DFT results

1. InCl3 adsorbed on Si(111), with one H on each top Si atom, coverage 0.87 per nm², intact: r2SCAN+rVV10 shortest adsorbate–surface In–H distance 2.04 Å, largest change in In-Cl bond length on adsorption 0.023 Å